LDA predicts that NaCl-type GaN with 16.7% Be and 16.7% Si substitution on the cation sublattice (σ = 0, single SQS configuration, Ga32Be8Si8N48) (remark: the same calculation in r2SCAN+rVV10 missed its lab check) has an energy relative to the wurtzite phase of 827.3 meV per formula unit.

GGA-PBEsol gives ZB GaN containing 16.7% calcium and 16.7% tin (cation basis) (σ = 0, single SQS configuration, Ga32Ca8Sn8N48) (remark: not checked against measurements) an energy relative to the wurtzite phase of 21.2 meV per formula unit.

HSE06 on r2SCAN+rVV10 geometries gives NaCl-type AlN with 8.33% Li and 8.33% V substitution on the cation sublattice (σ = 0, single SQS configuration, Al40Li4V4N48) (remark: the same calculation in r2SCAN+rVV10 missed its lab check; a structure wasn't relaxed in its final electronic state; a structure has almost no gap, so the k-mesh may be too coarse) an energy relative to the wurtzite phase of 108.1 meV per formula unit.

LDA gives the zinc-blende phase of Al0.67Sc0.33N in which hafnium substitutes for 4.17% of the cations and carbon for 4.17% of the anions (σ = 0, single SQS configuration, Al30Sc16Hf2C2N46) (remark: not checked against measurements) an energy relative to the wurtzite phase of 129.7 meV per formula unit.

r2SCAN+rVV10 predicts that ZB ZnO containing 8.33% lithium and 8.33% yttrium (cation basis) (σ = 0, single SQS configuration, Zn40Li4Y4O48) (remark: not checked against measurements) has an energy relative to the wurtzite phase of 17.9 meV per formula unit.

r²SCAN predicts that layered hexagonal (held flat) GaN with Li on 8.33% of the cation sites and Si on 16.7% of the cation sites (stress-free, one quasi-random Ga36Si8Li4N48 cell) (remark: not checked against measurements) has an energy relative to the wurtzite phase of 484.8 meV per formula unit.

r2SCAN+rVV10 predicts that zb-Al0.67Sc0.33N with 2.08% P on the anion sublattice (σ = 0, single SQS configuration, Al32Sc16PN47) (remark: not checked against measurements) has an energy relative to the wurtzite phase of 104.7 meV per formula unit.

HSE06 on r2SCAN+rVV10 geometries gives Y-doped rocksalt AlN with 16.7% of the cation sites substituted (σ = 0, single SQS configuration, Al40Y8N48) (remark: the same calculation in r2SCAN+rVV10 missed its lab check) an energy relative to the wurtzite phase of 322.1 meV per formula unit.

r2SCAN+rVV10 predicts that layered hexagonal AlN co-doped with 12.5 cat% In and 12.5 cat% Gd, held flat (σ = 0, single SQS configuration, Al36In6Gd6N48) (remark: not checked against measurements) has an energy relative to the wurtzite phase of 273.6 meV per formula unit.

GGA-PBEsol gives zinc blende GaN with Cr on 8.33% of the cation sites (stress-free, one quasi-random Ga44Cr4N48 cell) (remark: not checked against measurements) an energy relative to the wurtzite phase of -8.1 meV per formula unit.

HSE06 on r2SCAN+rVV10 geometries gives NaCl-type AlN with 16.7% In and 16.7% Gd substitution on the cation sublattice (σ = 0, single SQS configuration, Al32In8Gd8N48) (remark: the same calculation in r2SCAN+rVV10 missed its lab check) an energy relative to the wurtzite phase of 432.3 meV per formula unit.

GGA-PBEsol gives ZnS:Mg (25 cat%), layered hexagonal structure with the layers fixed flat (σ = 0, single SQS configuration, Zn36Mg12S48) (remark: not checked against measurements) an energy relative to the wurtzite phase of 261.5 meV per formula unit.

r2SCAN+rVV10 gives layered hexagonal Al0.75Sc0.25N co-doped with 4.17 cat% Zn and 4.17 cat% Si, held flat (σ = 0, single SQS configuration, Al32Sc12Si2Zn2N48) (remark: not checked against measurements) an energy relative to the wurtzite phase of 129.5 meV per formula unit.

r2SCAN+rVV10 gives ZB ZnO containing 25% lithium and 25% boron (cation basis) (σ = 0, single SQS configuration, Zn24Li12B12O48) (remark: not checked against measurements) an energy relative to the wurtzite phase of 9.6 meV per formula unit.

GGA-PBEsol gives ZB AlN containing 8.33% gallium and 8.33% lutetium (cation basis) (σ = 0, single SQS configuration, Al40Ga4Lu4N48) (remark: not checked against measurements) an energy relative to the wurtzite phase of 47.7 meV per formula unit.

HSE06 on r2SCAN+rVV10 geometries predicts that h-BN-like Zn0.67Mg0.33O with 12.5% Y and 6.25% compensating vacancies on the cation sublattice, constrained to be planar (σ = 0, single SQS configuration, Zn23Mg16Y6O48) (remark: not checked against measurements) has an energy relative to the wurtzite phase of 21.1 meV per formula unit.

HSE06 on r2SCAN+rVV10 geometries predicts that ZB AlN containing 4.17% lithium and 4.17% phosphorus (cation basis) (σ = 0, single SQS configuration, Al44Li2P2N48) (remark: not checked against measurements) has an energy relative to the wurtzite phase of 81.1 meV per formula unit.

HSE06 on r2SCAN+rVV10 geometries gives NaCl-type GaN with 8.33% Li and 8.33% Ta substitution on the cation sublattice (σ = 0, single SQS configuration, Ga40Li4Ta4N48) (remark: the same calculation in r2SCAN+rVV10 missed its lab check) an energy relative to the wurtzite phase of 590.3 meV per formula unit.

r²SCAN gives rock salt AlN with Ga on 4.17% of the cation sites and Gd on 4.17% of the cation sites (stress-free, one quasi-random Al44Ga2Gd2N48 cell) (remark: the same calculation in r2SCAN+rVV10 missed its lab check) an energy relative to the wurtzite phase of 423.8 meV per formula unit.

r2SCAN+rVV10 gives NaCl-type ZnO with 25% Li and 25% Ga substitution on the cation sublattice (σ = 0, single SQS configuration, Zn24Li12Ga12O48) (remark: this method missed its lab check) an energy relative to the wurtzite phase of -2.0 meV per formula unit.

HSE06 on r2SCAN+rVV10 geometries predicts that rocksalt AlN co-doped with 2.08% Si on the cation sublattice and 2.08% C on the anion sublattice (σ = 0, single SQS configuration, Al47SiCN47) (remark: the same calculation in r2SCAN+rVV10 missed its lab check) has an energy relative to the wurtzite phase of 316.9 meV per formula unit.

r2SCAN+rVV10 predicts that h-BN-like ZnO with 4.17% Si and 4.17% compensating vacancies on the cation sublattice, constrained to be planar (σ = 0, single SQS configuration, Zn44Si2O48) (remark: not checked against measurements) has an energy relative to the wurtzite phase of 96.9 meV per formula unit.

HSE06 on r2SCAN+rVV10 geometries predicts that NaCl-type GaN with 16.7% Be and 16.7% Zr substitution on the cation sublattice (σ = 0, single SQS configuration, Ga32Be8Zr8N48) (remark: the same calculation in r2SCAN+rVV10 missed its lab check) has an energy relative to the wurtzite phase of 584.4 meV per formula unit.

r²SCAN predicts that sphalerite-type Zn0.67Mg0.33O with In occupying 8.33% of the cation sublattice and compensating vacancies occupying 4.17% of it (σ = 0, single SQS configuration, Zn26Mg16In4O48) (remark: not checked against measurements) has an energy relative to the wurtzite phase of 47.9 meV per formula unit.